shorted MIM capacitor with a wurtzite Al0.67Sc0.33N(0001) dielectric and Pt(111) electrodes, 8 cation planes thick, ordered alloy with zigzag chains of the rarer cation, fcc Pt strained to fit the film, abrupt single-domain model, with Sc in place of all the outermost cations at its top interface, polarized away from the top interface, planes counted from the interface that the polarization points away from | r2SCAN+rVV10 (remark: not checked against measurements) | out-of-plane polar displacement of cations relative to anions in cation layer 1 0.56 angstrom | out-of-plane polar displacement of cations relative to anions in cation layer 2 0.51 angstrom | out-of-plane polar displacement of cations relative to anions in cation layer 3 0.49 angstrom | out-of-plane polar displacement of cations relative to anions in cation layer 4 0.50 angstrom | out-of-plane polar displacement of cations relative to anions in cation layer 5 0.50 angstrom | out-of-plane polar displacement of cations relative to anions in cation layer 6 0.49 angstrom